First-principles data

formula & symmetry & functional & result \\
\hline
EuLa$_{2}$Pb$_{3}$Pt$_{2}$Rh & Amm2, no. 38 & r2SCAN meta-GGA & EFG asymmetry parameter η at the Eu site 0.17 \\
Fe$_{3}$Ir$_{4}$Rh$_{2}$ & C2/m, no. 12 & r2SCAN meta-GGA & EFG asymmetry parameter η at the Rh site 0.27 \\
Au$_{3}$Ga$_{4}$Si$_{2}$Sr$_{2}$ & Cmmm, no. 65 & r2SCAN meta-GGA & EFG asymmetry parameter η at the Si site 0.00 \\
Cu$_{2}$PdPt & Cmmm, no. 65 & r2SCAN meta-GGA & EFG asymmetry parameter η at the Pd site 0.71; electric field gradient V$_{zz}$ at Pt -1.92 ×10²¹ V/m²; EFG asymmetry parameter η at the Pt site 0.62 \\
AuCo$_{2}$Ta$_{2}$ & P4/mbm, no. 127 & r2SCAN meta-GGA & EFG asymmetry parameter η at the Ta site 0.38 \\
CoMn$_{2}$Pt$_{8}$ & C2/m, no. 12 & r2SCAN meta-GGA & EFG asymmetry parameter η at the Co site 0.26 \\
Ir$_{5}$Si$_{2}$SnY$_{2}$ & P4/mbm, no. 127 & r2SCAN meta-GGA & EFG asymmetry parameter η at the Si site 0.41 \\
Mo$_{2}$Pt$_{2}$Rh$_{5}$ & C2/m, no. 12 & r2SCAN meta-GGA & EFG asymmetry parameter η at the Mo site 0.34; electric field gradient V$_{zz}$ at Pt 5.95 ×10²¹ V/m²; EFG asymmetry parameter η at the Pt site 0.25 \\
F$_{2}$LiO$_{2}$Os & P2$_{1}$/c, no. 14 & r2SCAN meta-GGA & EFG asymmetry parameter η at the Li site 0.27; electric field gradient V$_{zz}$ at Os -21.5 ×10²¹ V/m²; EFG asymmetry parameter η at the Os site 0.14 \\
SrHfTe3 & Pnma & r2SCAN+rVV10 & EFG asymmetry parameter η at the Hf site 0.02 \\
FeIr2 & C2/m & r2SCAN meta-GGA & EFG asymmetry parameter η at the Fe site 0.08 \\
Pd$_{2}$PtZn & P4/mmm, no. 123 & r2SCAN meta-GGA & EFG asymmetry parameter η at the Pd site 0.57; electric field gradient V$_{zz}$ at Pt -5.58 ×10²¹ V/m²; EFG asymmetry parameter η at the Pt site 0.00 \\
PdPt$_{4}$ & Immm, no. 71 & r2SCAN meta-GGA & EFG asymmetry parameter η at the Pd site 0.13 \\
HfMoO$_{6}$Sr$_{2}$ & P2$_{1}$/c, no. 14 & r2SCAN+U & EFG asymmetry parameter η at the Mo site 0.16 \\
Cl$_{8}$HgReTl$_{2}$ & P-1, no. 2 & r2SCAN+rVV10 & EFG asymmetry parameter η at the Re site 0.95 \\
Fe$_{2}$IrNb & P4/mmm, no. 123 & r2SCAN meta-GGA & EFG asymmetry parameter η at the Fe site 0.19 \\
FeNbPt$_{6}$ & P4/mmm, no. 123 & r2SCAN meta-GGA & EFG asymmetry parameter η at the Fe site 0.08 \\
IrRu$_{2}$W & Cmcm, no. 63 & r2SCAN meta-GGA & EFG asymmetry parameter η at the Ru site 0.02 \\
Ni$_{3}$Pt$_{4}$Ru$_{2}$ & C2/m, no. 12 & r2SCAN meta-GGA & EFG asymmetry parameter η at the Ru site 0.87 \\
MgRhPt2 & Cmmm & r2SCAN meta-GGA & EFG asymmetry parameter η at the Rh site 0.00 \\
AgIrO$_{6}$Sr$_{2}$ & P-1, no. 2 & r2SCAN meta-GGA & EFG asymmetry parameter η at the Ag site 0.37; electric field gradient V$_{zz}$ at Ir -12.4 ×10²¹ V/m²; EFG asymmetry parameter η at the Ir site 0.56; magnitude of e²qQ/h at the Ir site 244 MHz; highest nuclear quadrupole resonance frequency of iridium 128 MHz \\
BaCoO$_{6}$Os & P312, no. 149 & r2SCAN+U & EFG asymmetry parameter η at the Co site 0.29 \\
CoRuRh2Ir4 & P2/m & r2SCAN meta-GGA & EFG asymmetry parameter η at the Co site 0.05; electric field gradient V$_{zz}$ at Ru -2.09 ×10²¹ V/m² \\
Pt$_{3}$Ta$_{2}$V & Pmma, no. 51 & r2SCAN meta-GGA & EFG asymmetry parameter η at the Ta site 0.15 \\
Ca$_{2}$CoGe$_{3}$Pt$_{4}$ & P-4m2, no. 115 & r2SCAN meta-GGA & EFG asymmetry parameter η at the Ca site 0.36; electric field gradient V$_{zz}$ at Co -1.30 ×10²¹ V/m²; EFG asymmetry parameter η at the Co site 0.00 \\
Au$_{2}$Ba$_{2}$P & C2/m, no. 12 & r2SCAN+rVV10 & EFG asymmetry parameter η at the P site 0.15 \\
La3Mg3Pt2Au & P-62m & r2SCAN meta-GGA & EFG asymmetry parameter η at the La site 0.21 \\
GeIn$_{3}$La$_{2}$Pt$_{4}$ & P-4m2, no. 115 & r2SCAN meta-GGA & EFG asymmetry parameter η at the La site 0.86 \\
IrRhZn$_{2}$ & Cm, no. 8 & r2SCAN meta-GGA & EFG asymmetry parameter η at the Rh site 0.79; electric field gradient V$_{zz}$ at Ir -4.35 ×10²¹ V/m²; EFG asymmetry parameter η at the Ir site 0.63; magnitude of e²qQ/h at the Ir site 85.8 MHz; highest nuclear quadrupole resonance frequency of iridium 45.6 MHz \\
Au$_{2}$CoSn$_{4}$ & C2/m, no. 12 & r2SCAN meta-GGA & EFG asymmetry parameter η at the Co site 0.32; electric field gradient V$_{zz}$ at Au -19.5 ×10²¹ V/m²; EFG asymmetry parameter η at the Au site 0.33 \\
FeIr$_{4}$Ru$_{3}$ & C2/m, no. 12 & r2SCAN meta-GGA & EFG asymmetry parameter η at the Fe site 0.27 \\
Al$_{2}$AuHf$_{2}$ & P4/mbm, no. 127 & r2SCAN meta-GGA & EFG asymmetry parameter η at the Hf site 0.01; electric field gradient V$_{zz}$ at Au -2.86 ×10²¹ V/m²; EFG asymmetry parameter η at the Au site 0.00 \\